Computed values

formula & system & functional & remark & result \\
\hline
silanol-terminated α-quartz SiO2(0001) slab (geminal SiOH: 9.7 nm⁻²) & C atom (in C6H20AlN3; bonded to 3 H and N; C-N 1.48 Å; one of 5 alike) of reacted Al(NMe2)3 (turned into C6H20AlN3 (with H2 from the slab, on O)), 0.70 nm⁻² coverage & r2SCAN+rVV10 & other products may be lower & bond length C-H 1.09 Å; height above the adsorbate-free surface's top heavy atom 2.1 Å \\
fluorinated anatase TiO2(101), with 5.2 terminal F and 5.2 bridging F per nm² & C atom (bonded to H, N and C; one of 2 alike) of intact adsorbed pyridine, coverage 0.86 per nm² & r2SCAN+rVV10 & - & bond length C-H 1.08 Å; bond length C-N 1.34 Å; bond length C-C 1.38 Å; height above the adsorbate-free surface's top heavy atom 0.8 Å \\
a-Al2O3 with OH coverage of 7.2 nm⁻² & C atom (bonded to 3 H and O; C-O 1.47 Å; one of 2 alike) of intact adsorbed SiPh(OMe)3, 0.45 nm⁻² coverage & r2SCAN+rVV10 & one small patch, and a learned potential made the glass; the surface is metastable, as it has a lower form & bond length C-H 1.09 Å; height above the adsorbate-free surface's top heavy atom 0.7 Å \\
a-InGaZnO4 with OH coverage of 6.9 nm⁻² & C atom (bonded to 3 H and C; one of 4 alike) of intact adsorbed Hf(NEtMe)4, 0.43 nm⁻² coverage & r2SCAN+rVV10 & one small patch, and a learned potential made the glass; the surface is metastable, as it has a lower form; at best metastable, as a reacted form is lower & bond length C-H 1.09 Å; bond length C-C 1.53 Å; height above the adsorbate-free surface's top heavy atom 5.0 Å \\
bare Cu(100) & C atom (bonded to H, O and 2 C) of intact adsorbed iPrOH, coverage 0.99 per nm² & r2SCAN+rVV10 & - & bond length C-H 1.10 Å; bond length C-O 1.47 Å; bond length C-C 1.51 Å; height above the adsorbate-free surface's top heavy atom 2.9 Å \\
p(2×2) asymmetric-dimer reconstruction of clean Ge(100) & C atom (in C4H10N; bonded to 3 H and C; one of 2 alike) of the adsorbed product of the step SiH2(NEt2)2 → SiH2(NEt2)* + NEt2*, 0.78 nm⁻² coverage & r2SCAN+rVV10 & the product may have lower forms & bond length C-H 1.09 Å; bond length C-C 1.52 Å; height above the adsorbate-free surface's top heavy atom 3.4 Å \\
hydroxylated (010) surface of β-Ga2O3 with OH densities of 5.8 nm⁻² (terminal) and 5.8 nm⁻² (bridging) & C atom (in C4H10Ga; bonded to 3 H and C; C-C 1.54 Å) of the adsorbed product of the step O-H* + GaEt3 → O-GaEt2* + C2H6, 0.73 nm⁻² coverage & r2SCAN+rVV10 & the product may have lower forms & bond length C-H 1.09 Å; height above the adsorbate-free surface's top heavy atom 1.6 Å \\
hydroxylated monoclinic HfO2 (-111) facet with 2.3 terminal OH and 2.3 μ-OH groups per nm² & C atom (bonded to H, 2 C and Ru; one of 5 alike) of intact adsorbed RuCpEt(CO)2, 0.76 nm⁻² coverage & r2SCAN+rVV10 & - & bond length C-H 1.08 Å; shortest bond length C-C 1.42 Å; longest bond length C-C 1.43 Å; bond length C-Ru 2.29 Å; height above the adsorbate-free surface's top heavy atom 3.9 Å \\
Ru(0001) with one fcc-bound H atom per top-layer Ru atom & C atom (in a molecule with no bond to the surface; bonded to 2 H, C and Ga; one of 3 alike) of intact adsorbed GaEt3, 0.99 nm⁻² coverage & r2SCAN+rVV10 & - & bond length C-H 1.10 Å; bond length C-C 1.53 Å; bond length C-Ga 1.98 Å; height above the adsorbate-free surface's top heavy atom 3.9 Å \\
hydroxylated wurtzite ZnO(10-10), with 3.0 terminal OH, 3.0 bridging OH and 3.0 H2O per nm² & C atom (in C9H24HfN3; bonded to 2 H, N and C; one of 3 alike) of the adsorbed product of the step O-H* + Hf(NEtMe)4 → O-Hf(NEtMe)3* + HNEtMe, coverage 0.75 per nm² & r2SCAN+rVV10 & the product may have lower forms & bond length C-H 1.10 Å; bond length C-N 1.45 Å; bond length C-C 1.52 Å; height above the adsorbate-free surface's top heavy atom 2.8 Å \\
clean Si0.5Ge0.5(100)-p(2×2) with buckled dimers & C atom (bonded to 2 H and C, and to Ge of the surface) of intact adsorbed C2H4, 0.82 nm⁻² coverage & r2SCAN+rVV10 & one random arrangement of the alloy & bond length C-H 1.09 Å; bond length C-C 1.55 Å; bond length C-Ge (to the surface) 2.02 Å; height above the adsorbate-free surface's top heavy atom 1.5 Å \\
adsorbate-free Ir(111) & C atom (in CH2O; bonded to 2 H and O, and to Ir of the surface) of the adsorbed product of the step OMe* → H2C=O* + H* (earlier: OMe is adsorbed alone), 0.98 nm⁻² coverage & r2SCAN+rVV10 & the product may have lower forms & bond length C-H 1.09 Å; bond length C-O 1.42 Å; bond length C-Ir (to the surface) 2.08 Å; height above the adsorbate-free surface's top heavy atom 2.0 Å \\
Pt(111), with a quarter layer of O in fcc hollows (2×2) & C atom (in C5H4N; bonded to H and 2 C; 3.7 Å above the adsorbate-free surface's top heavy atom) of reacted pyridine (split into C5H4N (on O and Pt) and H (on Pt)), coverage 0.94 per nm² & r2SCAN+rVV10 & other products may be lower & bond length C-H 1.08 Å; shortest bond length C-C 1.37 Å; longest bond length C-C 1.40 Å \\
p(2×2) asymmetric-dimer reconstruction of clean Si(100) & C atom (bonded to H and 2 C) of intact adsorbed Pt(MeCp)Me3, 0.85 nm⁻² coverage & r2SCAN+rVV10 & partly dissociated, with a bond stretched by over 18%; at best metastable, as a reacted form is lower & bond length C-H 1.08 Å; shortest bond length C-C 1.35 Å; longest bond length C-C 1.48 Å; height above the adsorbate-free surface's top heavy atom 2.3 Å \\